Calculated properties

Task: estimate the rSCAN result for MnCoB8 in P2/m.
Answer: net magnetization 0.17 μB per atom

Q: What does DFT-PBE give for MnAu in Pm-3m (on the lattice of MnPd)?
A: The net magnetization is 0.00 μB per atom.

Task: estimate the DFT-PBEsol result for Rb2CoSe2 in Ibam (remark: not the ground state).
Answer: net magnetization 0.60 μB per atom

Q: What does PBE+U give for Li5CoF8 in R-3m?
A: The net magnetization is 0.00 μB per atom.